Simulation summary

Ba2Pd(OH)6 (P2_1/c) / r2SCAN + SOC / spin splitting of the valence band 0.00 meV / linear-in-k valence-band spin-splitting parameter 0.00 eV Å / conduction-band spin splitting 0.00 meV / CB spin-splitting coefficient α 0.00 eV Å